Relaxed structures from a DFT study of an N vacancy near the interface of HfO2 on GaN(0001)

They can include metastable forms and reference structures, such as a clean host or a free molecule. Learned potentials proposed many of the starting structures, and made any amorphous part.

A periodic cell (Ga75H4Hf36N74O73, charge +2, net moment 1 μB), relaxed in r2SCAN:
262
Lattice="11.4785 0 0 -0.4415 11.47 0 0.3635 -0.1144 23.3649" pbc="T T T"
N 10.324 7.886 0.026
N 1.057 10.322 0.037
N 6.743 0.426 0.078
N 8.953 2.623 0.098
N 5.782 3.417 0.099
N 0.605 1.631 0.167
N 2.584 4.011 0.174
N 11.006 4.73 0.189
N 4.908 6.413 0.167
N 1.928 7.031 0.174
N 7.051 8.644 0.204
N 4.198 9.362 0.238
N 3.686 1.013 0.334
N 8.053 5.655 0.266
N 9.367 10.945 0.304
Ga 4.384 4.598 0.747
Ga 8.889 9.08 0.666
Ga 2.844 10.628 0.731
Ga 8.507 0.861 0.775
Ga 5.417 1.654 0.849
Ga 10.736 2.93 0.82
Ga 7.555 3.809 0.787
Ga 1.276 5.302 0.816
Ga 9.892 6.143 0.795
Ga 5.888 10.088 0.838
Ga 2.275 2.231 0.909
Ga 6.67 6.871 0.944
Ga 3.59 7.635 0.932
Ga -0.299 11.399 0.939
N 8.498 0.76 2.745
N 4.46 4.588 2.747
N 8.932 9.137 2.702
N 2.748 10.663 2.741
N 5.401 1.541 2.788
N 2.288 2.26 2.843
N 10.698 3.001 2.797
N 7.596 3.819 2.76
N 1.365 5.349 2.791
N 9.809 6.114 2.773
N 5.854 9.981 2.796
N -0.341 11.393 2.849
N 6.691 6.865 2.853
N 3.588 7.643 2.857
Ga 6.739 0.28 3.429
Ga 3.643 1 3.417
Ga 8.92 2.533 3.417
Ga 5.814 3.337 3.404
Ga 2.723 4.058 3.424
Ga 11.098 4.797 3.43
Ga 8.027 5.579 3.44
Ga 7.145 8.674 3.414
Ga 4.092 9.436 3.426
Ga 9.333 10.917 3.411
Ga 0.524 1.759 3.471
Ga 4.926 6.333 3.453
Ga 1.905 7.03 3.506
Ga 10.089 7.85 3.487
Ga 1.044 10.26 3.499
N 6.722 0.234 5.368
N 3.62 0.981 5.36
N 0.515 1.748 5.404
N 8.916 2.521 5.375
N 5.819 3.304 5.353
N 2.719 4.059 5.375
N 11.106 4.809 5.387
N 8.033 5.589 5.385
N 4.931 6.353 5.39
N 1.834 7.105 5.414
N 10.228 7.877 5.393
N 7.156 8.645 5.367
N 4.069 9.404 5.373
N 0.973 10.153 5.403
N 9.346 10.919 5.361
Ga 11.537 -0.03 6.028
Ga 8.478 0.734 6.022
Ga 5.395 1.506 5.981
Ga 2.293 2.259 5.999
Ga 10.672 3.029 6.048
Ga 7.588 3.794 6.007
Ga 4.493 4.566 6.008
Ga 1.385 5.303 6.049
Ga 6.701 6.867 6.028
Ga 3.622 7.631 6.039
Ga 5.835 9.92 6.016
Ga 2.761 10.673 6.029
Ga 9.792 6.074 6.051
Ga 0.51 8.375 6.053
Ga 8.894 9.162 6.059
N 5.398 1.477 7.912
N 2.292 2.253 7.936
N 4.5 4.559 7.942
N 11.546 -0.033 7.964
N 8.482 0.706 7.968
N 10.684 3.032 8.014
N 7.596 3.783 7.951
N 1.391 5.316 7.997
N 9.788 6.087 7.995
N 6.688 6.863 7.979
N 3.592 7.612 7.982
N 0.495 8.366 7.991
N 8.902 9.143 7.999
N 5.819 9.894 7.958
N 2.73 10.659 7.958
Ga 3.635 0.986 8.549
Ga 5.815 3.259 8.541
Ga 6.706 0.2 8.595
Ga 0.544 1.737 8.614
Ga 8.903 2.487 8.592
Ga 2.745 4.03 8.567
Ga 8.007 5.578 8.599
Ga 4.92 6.336 8.619
Ga 1.831 7.103 8.633
Ga 4.062 9.393 8.617
Ga 0.951 10.167 8.582
Ga 11.105 4.829 8.666
Ga 10.202 7.867 8.672
Ga 7.135 8.645 8.664
Ga 9.361 10.915 8.663
N 6.71 0.176 10.534
N 3.656 0.979 10.464
N 5.813 3.233 10.46
N 2.775 4.011 10.497
N 7.98 5.563 10.537
N 0.94 10.17 10.506
N 0.57 1.74 10.584
N 8.899 2.458 10.557
N 4.886 6.331 10.579
N 1.804 7.092 10.607
N 10.188 7.858 10.623
N 7.122 8.651 10.613
N 4.039 9.39 10.563
N 9.382 10.909 10.619
N 11.112 4.837 10.668
Ga 7.549 3.758 11.043
Ga 2.383 2.237 11.129
Ga 10.675 3.008 11.081
Ga 4.535 4.504 11.147
Ga 0.472 8.422 11.134
Ga 2.713 10.689 11.081
Ga 8.446 0.645 11.18
Ga 5.409 1.469 11.159
Ga 1.481 5.25 11.158
Ga 6.675 6.865 11.173
Ga 3.573 7.631 11.207
Ga 11.583 -0.051 11.259
Ga 9.699 6.095 11.306
Ga 5.777 9.918 11.286
Ga 8.882 9.136 11.373
O 10.587 2.79 12.933
O 7.488 3.623 12.898
H 8.858 9.234 12.923
O 2.493 10.984 12.859
O 5.401 1.24 12.959
O 2.521 2.316 13.011
O 4.826 4.201 12.971
O 2.098 5.237 12.959
O 6.396 6.839 13.011
O 0.621 8.597 13.003
O 0.326 0.036 13.132
O 8.305 0.582 13.105
O 9.191 6.216 13.063
O 3.385 7.834 13.091
O 5.636 9.904 13.14
Hf 0.696 1.893 13.945
Hf 8.801 2.443 13.89
Hf 1.528 7.006 13.892
Hf 3.942 0.769 14.129
Hf 6.487 5.05 14.111
Hf 5.113 7.971 14.21
Hf 1.22 10.157 14.334
Hf 3.385 4.326 14.376
O 11.408 5.947 14.637
Hf 6.869 11.023 14.614
O 4.723 5.994 14.659
O 8.807 4.113 15.022
Hf 9.398 6.191 14.997
O 6.785 8.96 14.976
O 1.474 3.379 15.123
O 1.89 0.796 15.167
O 3.082 10.402 15.152
O 10.438 1.831 15.349
O 4.015 2.462 15.424
O 2.405 5.892 15.426
O 5.576 0.327 15.548
O 7.742 1.707 15.547
O 1.418 8.259 15.481
O 7.402 6.338 15.63
O 5.964 4.072 15.808
O 11.325 10.172 15.797
O 8.517 10.673 15.884
O 4.238 8.306 16.144
O 9.678 7.918 16.233
Hf 0.665 4.879 16.262
Hf 10.654 0.159 16.66
Hf 6 2.167 16.698
Hf 7.779 8.74 16.662
O 9.94 5.239 16.779
Hf 4.178 10.314 16.842
Hf 2.521 2.084 16.91
Hf 9.283 3.102 16.869
Hf 2.922 7.055 17.054
Hf -0.001 8.562 17.145
O 6.212 10.094 17.14
O 2.415 4.187 17.248
Hf 6.565 5.426 17.432
O 4.518 5.791 17.386
O 0.746 6.517 17.436
O 0.829 1.244 17.575
O 7.478 3.421 17.604
O 11.279 3.63 17.609
O 3.511 0.404 17.699
O 6.76 7.469 17.95
O 2.024 8.83 17.919
O 9.755 1.429 18.012
O 4.305 2.683 18.158
O 10.622 10.18 18.166
O 6.109 0.866 18.354
O 8.193 9.486 18.646
O 8.376 5.806 18.73
Hf 3.686 4.546 18.826
Hf 10.336 5.564 18.762
O 4.398 9.807 18.873
O 10.635 7.591 19.067
Hf 6.391 10.503 19.141
Hf 11.494 2.317 19.189
O 5.769 4.734 19.245
O 2.925 6.624 19.21
O 1.918 3.154 19.472
Hf 4.331 0.98 19.626
O 10.007 3.734 19.637
Hf 7.81 7.519 19.735
Hf 2.841 8.902 19.755
Hf 9.648 10.452 19.907
O 11.411 0.557 20.239
O 2.385 10.732 20.347
O 8.368 0.118 20.39
O 6.435 8.9 20.465
O 5.513 2.399 20.735
O 5.733 -0.039 20.755
O 9.038 8.679 20.917
O 3.836 4.623 20.989
O 9.91 5.906 21.015
Hf 6.094 4.307 21.145
O 1.204 5.237 21.108
Hf 10.808 7.747 21.144
O 4.023 7.951 21.143
O 2.853 1.536 21.199
O 6.806 6.402 21.177
O 1.39 8.006 21.16
O 11.143 9.849 21.215
O 11.516 2.8 21.329
O 7.895 3.351 21.257
Hf 2.741 6.362 21.422
Hf 1.422 -0.015 21.53
Hf 7.104 1.266 21.466
Hf 1.956 3.365 21.55
Hf 9.902 3.934 21.664
Hf 5.778 8.02 22.093
H 8.285 5.779 22.642
H 3.994 1.008 22.682
H 9.822 10.838 22.655
Ga 1.069 8.355 23.304

A periodic cell (Ga75H4Hf36N74O73, charge +3), relaxed in r2SCAN:
262
Lattice="11.4785 0 0 -0.4415 11.47 0 0.3635 -0.1144 23.3649" pbc="T T T"
N 10.332 7.909 0.027
N 1.06 10.343 0.033
N 6.748 0.443 0.071
N 8.956 2.641 0.096
N 5.786 3.437 0.095
N 0.604 1.654 0.168
N 2.591 4.026 0.173
N 11.013 4.751 0.197
N 4.914 6.431 0.169
N 1.932 7.051 0.176
N 7.051 8.664 0.201
N 4.2 9.38 0.241
N 3.692 1.035 0.322
N 8.057 5.673 0.259
N 9.369 10.964 0.299
Ga 8.89 9.098 0.635
Ga 4.389 4.616 0.733
Ga 2.85 10.65 0.699
Ga 8.51 0.88 0.766
Ga 5.424 1.675 0.832
Ga 10.736 2.953 0.808
Ga 7.559 3.826 0.772
Ga 1.284 5.321 0.792
Ga 9.896 6.166 0.772
Ga 5.889 10.11 0.825
Ga 2.279 2.248 0.894
Ga 6.675 6.888 0.93
Ga 3.595 7.653 0.913
Ga -0.298 11.42 0.919
N 8.502 0.776 2.74
N 7.596 3.827 2.75
N 4.466 4.603 2.744
N 8.916 9.168 2.691
N 2.767 10.69 2.728
N 5.417 1.563 2.776
N 2.291 2.259 2.835
N 10.691 3.032 2.791
N 1.371 5.337 2.781
N 9.805 6.121 2.763
N 6.711 6.884 2.843
N 3.614 7.66 2.847
N 5.844 10.007 2.789
N -0.354 11.431 2.836
Ga 6.746 0.301 3.426
Ga 3.68 1.038 3.412
Ga 8.92 2.548 3.414
Ga 5.822 3.352 3.4
Ga 2.741 4.035 3.419
Ga 11.097 4.816 3.434
Ga 8.015 5.568 3.436
Ga 4.968 6.339 3.447
Ga 7.115 8.705 3.407
Ga 4.096 9.456 3.43
Ga 9.328 10.94 3.416
Ga 0.512 1.812 3.466
Ga 9.877 7.814 3.537
Ga 2.09 6.864 3.566
Ga 1.106 10.524 3.555
N 5.823 3.321 5.347
N 6.726 0.252 5.363
N 3.625 0.996 5.353
N 0.518 1.765 5.397
N 8.919 2.538 5.371
N 2.722 4.075 5.369
N 11.11 4.827 5.386
N 8.037 5.605 5.38
N 4.936 6.37 5.383
N 1.843 7.117 5.405
N 10.226 7.894 5.383
N 7.16 8.662 5.36
N 4.074 9.421 5.372
N 0.979 10.176 5.391
N 9.349 10.937 5.361
Ga 11.527 -0.003 6.043
Ga 8.478 0.756 6.025
Ga 5.402 1.525 5.984
Ga 2.298 2.273 6.003
Ga 7.591 3.808 6.01
Ga 4.499 4.581 6.009
Ga 6.707 6.884 6.031
Ga 0.513 8.391 6.034
Ga 5.842 9.94 6.02
Ga 2.782 10.692 6.045
Ga 10.671 3.044 6.053
Ga 1.383 5.304 6.066
Ga 9.793 6.078 6.065
Ga 3.642 7.654 6.055
Ga 8.889 9.191 6.072
N 5.402 1.494 7.91
N 2.296 2.269 7.934
N 7.6 3.8 7.949
N 4.503 4.576 7.938
N 11.55 -0.015 7.966
N 8.486 0.723 7.966
N 10.688 3.049 8.011
N 1.395 5.332 7.999
N 9.792 6.103 7.996
N 6.692 6.88 7.976
N 3.597 7.628 7.984
N 0.5 8.383 7.965
N 8.906 9.16 8
N 5.824 9.911 7.956
N 2.734 10.675 7.96
Ga 5.819 3.275 8.543
Ga 6.71 0.218 8.598
Ga 3.64 1.006 8.554
Ga 0.549 1.756 8.62
Ga 8.906 2.504 8.595
Ga 2.752 4.045 8.573
Ga 8.009 5.594 8.602
Ga 4.926 6.35 8.625
Ga 1.834 7.121 8.634
Ga 4.069 9.41 8.624
Ga 0.954 10.181 8.582
Ga 11.109 4.843 8.674
Ga 10.208 7.884 8.671
Ga 7.137 8.66 8.67
Ga 9.362 10.934 8.67
N 6.714 0.192 10.532
N 3.661 0.995 10.463
N 5.816 3.249 10.457
N 2.779 4.027 10.496
N 7.984 5.58 10.534
N 0.943 10.184 10.5
N 0.574 1.756 10.583
N 8.903 2.474 10.554
N 4.891 6.347 10.578
N 1.807 7.109 10.6
N 10.194 7.875 10.616
N 7.127 8.667 10.612
N 4.044 9.405 10.562
N 9.385 10.925 10.619
N 11.117 4.853 10.667
Ga 7.552 3.775 11.042
Ga 2.388 2.252 11.132
Ga 10.679 3.025 11.083
Ga 0.476 8.438 11.136
Ga 2.717 10.705 11.079
Ga 8.45 0.662 11.182
Ga 5.415 1.486 11.159
Ga 4.54 4.52 11.151
Ga 1.486 5.266 11.16
Ga 6.68 6.881 11.175
Ga 3.576 7.646 11.208
Ga 11.588 -0.036 11.26
Ga 9.703 6.111 11.304
Ga 5.781 9.936 11.288
Ga 8.887 9.151 11.374
O 10.59 2.809 12.931
O 7.49 3.637 12.893
H 8.866 9.248 12.923
O 2.493 11.001 12.854
O 5.409 1.256 12.957
O 2.526 2.33 13.009
O 4.83 4.215 12.97
O 2.104 5.255 12.956
O 6.398 6.852 13.009
O 0.624 8.611 13
O 0.328 0.051 13.128
O 8.309 0.599 13.101
O 9.193 6.236 13.056
O 3.386 7.85 13.087
O 5.637 9.921 13.137
Hf 0.698 1.909 13.942
Hf 8.803 2.46 13.887
Hf 1.531 7.021 13.891
Hf 3.946 0.784 14.123
Hf 6.493 5.064 14.109
Hf 5.114 7.985 14.208
Hf 1.222 10.173 14.33
Hf 3.392 4.341 14.378
O 11.41 5.961 14.63
Hf 6.871 11.036 14.608
O 4.726 6.01 14.659
O 8.796 4.133 15.015
Hf 9.399 6.209 14.99
O 6.786 8.975 14.967
O 1.478 3.394 15.116
O 3.087 10.416 15.144
O 1.893 0.81 15.163
O 10.439 1.849 15.344
O 4.021 2.475 15.419
O 2.406 5.908 15.425
O 5.58 0.342 15.543
O 7.746 1.726 15.546
O 1.421 8.274 15.481
O 7.403 6.359 15.627
O 5.959 4.09 15.806
O 11.325 10.189 15.791
O 8.518 10.686 15.879
O 4.238 8.321 16.141
O 9.68 7.932 16.228
Hf 0.667 4.892 16.253
Hf 10.651 0.174 16.652
Hf 6.003 2.182 16.69
Hf 7.78 8.75 16.652
O 9.94 5.252 16.768
Hf 4.182 10.33 16.831
Hf 2.522 2.092 16.898
Hf 9.279 3.117 16.862
Hf 2.92 7.074 17.049
Hf -0.001 8.58 17.136
O 6.215 10.109 17.132
O 2.418 4.195 17.238
Hf 6.564 5.444 17.423
O 4.512 5.811 17.389
O 0.742 6.527 17.436
O 0.83 1.261 17.571
O 7.476 3.438 17.599
O 11.279 3.647 17.602
O 3.512 0.413 17.691
O 6.756 7.485 17.945
O 2.02 8.842 17.919
O 9.756 1.446 18.006
O 4.3 2.691 18.16
O 10.624 10.197 18.159
O 6.11 0.881 18.349
O 8.197 9.494 18.639
Hf 10.339 5.58 18.744
O 8.377 5.822 18.72
Hf 3.684 4.553 18.814
O 4.4 9.822 18.865
O 10.63 7.607 19.064
Hf 6.396 10.517 19.128
Hf 11.491 2.333 19.177
O 5.769 4.744 19.235
O 2.92 6.643 19.221
O 1.91 3.188 19.471
Hf 4.333 0.99 19.613
O 10.004 3.753 19.626
Hf 7.814 7.534 19.721
Hf 2.846 8.922 19.747
Hf 9.649 10.465 19.898
O 11.41 0.573 20.23
O 2.385 10.75 20.336
O 8.371 0.131 20.377
O 6.437 8.917 20.454
O 5.735 -0.029 20.748
O 5.513 2.41 20.731
O 9.036 8.694 20.918
O 3.837 4.636 20.983
O 9.906 5.92 21.015
Hf 6.094 4.317 21.127
O 1.2 5.26 21.127
Hf 10.802 7.76 21.129
O 2.851 1.554 21.189
O 7.897 3.361 21.25
O 6.804 6.419 21.169
O 1.388 8.03 21.172
O 4.02 7.981 21.153
O 11.141 9.865 21.213
O 11.512 2.815 21.324
Hf 7.106 1.275 21.45
Hf 2.749 6.375 21.398
Hf 1.42 0.006 21.51
Hf 1.953 3.382 21.537
Hf 9.896 3.949 21.645
Hf 5.785 8.035 22.072
H 8.287 5.792 22.634
H 9.826 10.861 22.649
H 4 1.035 22.67
Ga 1.084 8.377 23.246

A periodic cell (Ga75H4Hf36N74O73, charge +3), relaxed in HSE06:
262
Lattice="11.4785 0 0 -0.4415 11.47 0 0.3635 -0.1144 23.3649" pbc="T T T"
N 10.329 7.909 0.033
N 1.057 10.338 0.041
N 6.748 0.445 0.081
N 8.963 2.639 0.111
N 5.787 3.436 0.103
N 0.603 1.648 0.192
N 2.594 4.021 0.179
N 11.009 4.748 0.209
N 4.914 6.437 0.178
N 1.929 7.05 0.182
N 7.047 8.666 0.21
N 3.692 1.032 0.335
N 8.054 5.673 0.269
N 4.199 9.38 0.256
N 9.369 10.961 0.314
Ga 8.888 9.097 0.647
Ga 4.391 4.617 0.736
Ga 2.846 10.649 0.709
Ga 8.511 0.878 0.777
Ga 5.423 1.675 0.841
Ga 10.742 2.95 0.824
Ga 7.561 3.824 0.776
Ga 1.285 5.317 0.791
Ga 9.894 6.165 0.778
Ga 5.887 10.111 0.834
Ga 2.279 2.244 0.904
Ga 6.675 6.89 0.936
Ga 3.591 7.653 0.92
Ga -0.298 11.414 0.932
N 8.503 0.776 2.749
N 4.466 4.605 2.748
N 8.913 9.168 2.7
N 2.766 10.691 2.736
N 5.418 1.565 2.783
N 2.292 2.256 2.844
N 10.691 3.034 2.803
N 7.595 3.826 2.754
N 1.372 5.335 2.784
N 9.805 6.122 2.768
N 6.713 6.885 2.849
N 5.842 10.009 2.796
N -0.353 11.429 2.848
N 3.614 7.659 2.853
Ga 6.746 0.302 3.43
Ga 3.683 1.038 3.415
Ga 8.919 2.549 3.418
Ga 5.822 3.353 3.401
Ga 2.742 4.032 3.419
Ga 11.098 4.818 3.437
Ga 8.015 5.565 3.436
Ga 4.971 6.34 3.448
Ga 7.111 8.707 3.409
Ga 4.094 9.456 3.433
Ga 9.327 10.94 3.422
Ga 0.51 1.813 3.47
Ga 9.861 7.809 3.545
Ga 2.101 6.85 3.572
Ga 1.11 10.541 3.568
N 5.824 3.323 5.349
N 6.725 0.254 5.366
N 3.625 0.996 5.355
N 0.519 1.766 5.4
N 8.919 2.54 5.374
N 2.723 4.077 5.369
N 11.11 4.829 5.388
N 8.038 5.606 5.379
N 4.936 6.371 5.383
N 1.843 7.118 5.404
N 10.227 7.895 5.383
N 7.161 8.663 5.361
N 4.073 9.422 5.374
N 0.98 10.178 5.395
N 9.349 10.938 5.365
Ga 11.527 -0.002 6.044
Ga 8.478 0.758 6.025
Ga 5.402 1.527 5.984
Ga 2.298 2.275 6.001
Ga 7.591 3.811 6.01
Ga 4.499 4.582 6.008
Ga 6.707 6.885 6.028
Ga 0.514 8.392 6.032
Ga 5.841 9.941 6.019
Ga 2.783 10.694 6.048
Ga 10.671 3.046 6.051
Ga 1.384 5.305 6.065
Ga 9.793 6.079 6.064
Ga 3.643 7.655 6.054
Ga 8.888 9.192 6.072
N 5.402 1.497 7.909
N 2.296 2.271 7.93
N 7.601 3.803 7.948
N 4.504 4.578 7.936
N 11.551 -0.013 7.964
N 8.486 0.726 7.965
N 10.688 3.05 8.009
N 1.395 5.334 7.996
N 9.792 6.105 7.993
N 6.693 6.881 7.972
N 3.598 7.631 7.98
N 0.502 8.386 7.961
N 8.906 9.162 7.997
N 5.823 9.913 7.953
N 2.736 10.678 7.96
Ga 5.821 3.278 8.541
Ga 6.709 0.22 8.593
Ga 3.64 1.009 8.551
Ga 0.55 1.758 8.614
Ga 8.905 2.507 8.592
Ga 2.751 4.048 8.566
Ga 8.009 5.596 8.6
Ga 4.926 6.353 8.618
Ga 1.835 7.124 8.627
Ga 4.07 9.413 8.621
Ga 0.956 10.184 8.579
Ga 11.108 4.845 8.668
Ga 10.21 7.886 8.664
Ga 7.137 8.662 8.662
Ga 9.363 10.936 8.664
N 6.714 0.193 10.525
N 3.659 1 10.46
N 5.819 3.251 10.455
N 2.776 4.031 10.488
N 7.985 5.583 10.532
N 0.945 10.188 10.495
N 0.575 1.76 10.573
N 8.902 2.478 10.551
N 4.89 6.349 10.569
N 1.808 7.113 10.59
N 10.199 7.879 10.606
N 7.126 8.668 10.602
N 4.043 9.409 10.558
N 9.388 10.93 10.61
N 11.115 4.854 10.657
Ga 7.553 3.779 11.044
Ga 2.386 2.258 11.125
Ga 10.68 3.025 11.072
Ga 4.537 4.523 11.134
Ga 1.482 5.272 11.145
Ga 0.479 8.442 11.129
Ga 2.718 10.71 11.076
Ga 8.45 0.664 11.17
Ga 5.414 1.487 11.153
Ga 6.678 6.884 11.167
Ga 3.576 7.648 11.2
Ga 11.59 -0.031 11.251
Ga 9.706 6.117 11.295
Ga 5.783 9.936 11.277
Ga 8.889 9.154 11.354
O 5.404 1.248 12.95
O 10.593 2.792 12.917
O 7.495 3.651 12.899
O 2.079 5.263 12.946
H 8.867 9.252 12.908
O 2.493 11.009 12.85
O 2.515 2.347 13.004
O 4.809 4.217 12.956
O 6.393 6.852 13
O 0.637 8.614 12.992
O 0.334 0.057 13.119
O 8.309 0.598 13.087
O 9.225 6.245 13.05
O 3.39 7.845 13.079
O 5.649 9.914 13.128
Hf 0.694 1.91 13.942
Hf 8.807 2.458 13.876
Hf 1.53 7.027 13.894
Hf 3.942 0.79 14.121
Hf 6.457 5.065 14.098
Hf 5.117 7.989 14.2
Hf 1.223 10.182 14.323
Hf 3.361 4.338 14.352
O 4.712 6.009 14.644
O 11.416 5.973 14.649
Hf 6.867 11.042 14.588
O 8.877 4.112 15.01
Hf 9.401 6.202 14.984
O 6.782 8.982 14.976
O 1.47 3.397 15.124
O 3.086 10.431 15.139
O 1.893 0.814 15.154
O 10.444 1.834 15.335
O 4.011 2.481 15.411
O 2.404 5.904 15.42
O 5.581 0.345 15.537
O 7.743 1.727 15.523
O 1.423 8.284 15.475
O 7.404 6.307 15.591
O 5.961 4.083 15.802
O -0.15 10.187 15.79
O 8.513 10.701 15.875
O 4.232 8.33 16.128
O 9.673 7.935 16.222
Hf 0.669 4.904 16.266
Hf 10.668 0.176 16.654
Hf 6.013 2.185 16.682
Hf 7.799 8.803 16.651
Hf 9.296 3.119 16.849
O 9.934 5.268 16.785
Hf 4.178 10.335 16.828
Hf 2.528 2.104 16.896
Hf 2.925 7.075 17.042
Hf 0 8.572 17.127
O 6.205 10.113 17.144
O 2.414 4.204 17.25
Hf 6.574 5.439 17.408
O 4.521 5.818 17.392
O 0.764 6.543 17.426
O 0.831 1.27 17.561
O 7.491 3.437 17.578
O 11.271 3.664 17.62
O 3.512 0.426 17.688
O 6.793 7.48 17.905
O 2.026 8.836 17.917
O 9.77 1.45 17.998
O 4.307 2.698 18.147
O 10.609 10.184 18.153
O 6.102 0.884 18.348
O 8.181 9.506 18.648
Hf 3.696 4.56 18.811
Hf 10.313 5.565 18.767
O 8.36 5.805 18.758
O 4.386 9.838 18.864
O 10.633 7.585 19.067
Hf 6.381 10.525 19.137
Hf 11.498 2.326 19.179
O 5.777 4.74 19.224
O 2.93 6.647 19.227
O 1.937 3.15 19.471
Hf 4.336 1.001 19.603
O 10.016 3.736 19.651
Hf 7.785 7.543 19.707
Hf 2.845 8.92 19.747
Hf 9.643 10.463 19.898
O 11.409 0.564 20.224
O 2.36 10.737 20.333
O 8.364 0.129 20.383
O 6.414 8.908 20.446
O 5.733 -0.018 20.745
O 5.524 2.414 20.726
O 9.025 8.68 20.898
O 3.854 4.64 20.979
O 9.938 5.899 21.033
Hf 6.112 4.317 21.113
O 1.228 5.233 21.139
Hf 10.787 7.756 21.131
O 2.863 1.528 21.212
O 6.792 6.424 21.172
O 1.376 8.014 21.177
O 4.008 7.99 21.171
O 11.12 9.864 21.224
O 11.541 2.8 21.33
O 7.906 3.352 21.268
Hf 2.752 6.374 21.402
Hf 1.415 -0.001 21.513
Hf 7.105 1.279 21.455
Hf 1.982 3.369 21.53
Hf 9.923 3.931 21.665
Hf 5.78 8.035 22.082
H 8.29 5.788 22.644
H 3.99 1.033 22.686
H 9.832 10.852 22.667
Ga 1.081 8.373 23.238
